Calculated properties

We ran DFT-LDA on neutral antisite vanadium on the phosphorus sublattice in O7P2V in #1 (calculated in a cell of 40 atoms) (remark: doubtful) and found that its computed largest energy gap near the Fermi level is 2.464 eV.